Simulation summary

1. TaS₂ (tantalum disulphide), nanosheet: GGA-PBE E_vac − E_F 5.9 eV
2. ordered W₀.₆Mo₀.₄C [Cm, No. 8], (100) plane strained biaxially by -0.75%: GGA-PBEsol volume per atom 10 Å^3/atom
3. Rb2Ca2AsSb [P4mm], +0.5% biaxial strain in the (001) plane: MACE-MPA-0 (machine-learned potential) strain energy 0.199 meV per atom, average of the two in-plane principal stresses (tension taken as positive) 0.169 GPa
4. In₂GeSiO₇ [Cm, No. 8]: MACE-MPA-0 (machine-learned potential) lowest optical phonon frequency at Γ (imaginary shown as negative) 96.10 cm⁻¹